When an extra Mo atom in amorphous Na2Si2O5 (charge 0, mean over cells) is calculated with HSE06 on r2SCAN geometries (remark: not checked against measurements; a learned potential made the glass; a lower path may be missing; a saddle is unconfirmed; an electronic state is unsure), the barrier to diffuse 10 Å from its lowest-energy site is 3.91 eV.